Al12Nb in Im-3, No. 204, neutral Al vacancy (V(Al)), aluminum-rich, 26 atoms/cell | DFT (PBEsol) (remark: doubtful) | formation enthalpy: 1.6 eV